formula & case & theory & remark & result \\
\hline
R-type WSe$_{2}$ homobilayer with AbA AbA stacking & biaxial strain ε = -4%, site order: bottom to top, uppercase = anion & HSE06-D3(BJ) on r²SCAN+rVV10 geometries & not checked against measurements; sensitive to the layer spacing, which this method didn't relax & energy measured from that of the AbA BcB registry 129.65 meV per unit cell \\
parallel bilayer of H-WTe2 on H-MoTe2 midway between AbA BcB and AbA CaC stacking & site order bottom to top, uppercase = anion, coherently strained layers & r²SCAN+rVV10 & not checked against measurements & energy measured from that of the AbA BcB registry 17.13 meV per unit cell; d$_{int}$ (distance between the layers' facing atomic planes) 3.715 angstrom; electrostatic potential step Δφ across the slab (vacuum above minus below) 31.7 mV \\
R-type MoSe$_{2}$ homobilayer with AbA AbA stacking & biaxial strain ε = -1%, site order: bottom to top, uppercase = anion & rev-vdW-DF2 & not checked against measurements; sensitive to the choice of valence shells & energy measured from that of the AbA BcB registry 73.11 meV per unit cell; d$_{int}$ (distance between the layers' facing atomic planes) 3.790 angstrom \\
WSSe monolayer stacked on a WSe$_{2}$ monolayer in the AbA CaC configuration with its S-W-Se planes running upward & site order bottom to top, uppercase = anion, coherently strained layers & rev-vdW-DF2 & not checked against measurements; sensitive to the choice of valence shells & energy measured from that of the AbA BcB registry 7.56 meV per unit cell; d$_{int}$ (distance between the layers' facing atomic planes) 3.121 angstrom \\
R-type MoS$_{2}$ homobilayer with AbA AbA stacking & biaxial strain ε = +2%, site order: bottom to top, uppercase = anion & optB86b-vdW & not checked against measurements; sensitive to the choice of valence shells & energy measured from that of the AbA BcB registry 74.57 meV per unit cell; d$_{int}$ (distance between the layers' facing atomic planes) 3.640 angstrom \\
parallel bilayer of H-MoTe2 midway between AbA BcB and AbA CaC stacking & stacking sequence read from the bottom up, capital letters denote anions & rev-vdW-DF2 & not checked against measurements; sensitive to the choice of valence shells & energy measured from that of the AbA BcB registry 22.48 meV per unit cell; d$_{int}$ (distance between the layers' facing atomic planes) 3.591 angstrom \\
a bilayer of WSSe (S-W-Se from the bottom) on MoSe2 midway between AbA BcB and AbA CaC stacking & sites lettered from the bottom, anions in capitals, strained to a common lattice & DFT (LDA) & not checked against measurements & energy measured from that of the AbA BcB registry 23.45 meV per unit cell; d$_{int}$ (distance between the layers' facing atomic planes) 3.113 angstrom; electrostatic potential step Δφ across the slab (vacuum above minus below) 628.9 mV \\
R-type WS$_{2}$ homobilayer with AbA AbA stacking & biaxial strain ε = -4%, site order: bottom to top, uppercase = anion & DFT (LDA) & not checked against measurements & energy measured from that of the AbA BcB registry 53.61 meV per unit cell; d$_{int}$ (distance between the layers' facing atomic planes) 3.680 angstrom \\
MoSSe monolayer stacked on a MoSe$_{2}$ monolayer in the AbA CaC configuration with its S-Mo-Se planes running upward & site order bottom to top, uppercase = anion, coherently strained layers & r²SCAN+rVV10 & not checked against measurements & energy measured from that of the AbA BcB registry 5.50 meV per unit cell; d$_{int}$ (distance between the layers' facing atomic planes) 3.181 angstrom; electrostatic potential step Δφ across the slab (vacuum above minus below) 695.8 mV; interlayer shear phonon frequency with the layers treated as rigid 16.8 cm-1; rigid-layer breathing mode frequency 30.4 cm-1; net number of electrons transferred per unit area from the lower layer to the upper layer 1.22 ×10¹² cm⁻² \\
bilayer of WSSe (S-W-Se from the bottom) in AbA CaC stacking & stacking sequence read from the bottom up, capital letters denote anions & DFT (LDA) & not checked against measurements & energy measured from that of the AbA BcB registry 9.53 meV per unit cell; d$_{int}$ (distance between the layers' facing atomic planes) 3.041 angstrom; electrostatic potential step Δφ across the slab (vacuum above minus below) 1372.6 mV; interlayer shear phonon frequency with the layers treated as rigid 16.3 cm-1; rigid-layer breathing mode frequency 27.0 cm-1 \\
bilayer of H-WSTe (Te-W-S from the bottom) on WSe2 midway between AbA BcB and AbA CaC stacking & site order bottom to top, uppercase = anion, coherently strained layers & optB86b-vdW & not checked against measurements; sensitive to the choice of valence shells & energy measured from that of the AbA BcB registry 11.32 meV per unit cell; d$_{int}$ (distance between the layers' facing atomic planes) 3.511 angstrom \\
bilayer of H-MoSTe (S-Mo-Te from the bottom) on WSe2 midway between AbA BcB and AbA CaC stacking & site order bottom to top, uppercase = anion, coherently strained layers & DFT (LDA) & not checked against measurements & energy measured from that of the AbA BcB registry 28.67 meV per unit cell; d$_{int}$ (distance between the layers' facing atomic planes) 3.054 angstrom; electrostatic potential step Δφ across the slab (vacuum above minus below) 1290.9 mV \\
bilayer of MoSSe (S-Mo-Se from the bottom) in AbA CaC stacking & stacking sequence read from the bottom up, capital letters denote anions & r²SCAN+rVV10 & not checked against measurements & energy measured from that of the AbA BcB registry 5.86 meV per unit cell; electrostatic potential step Δφ across the slab (vacuum above minus below) 1441.4 mV; net number of electrons transferred per unit area from the lower layer to the upper layer 1.33 ×10¹² cm⁻² \\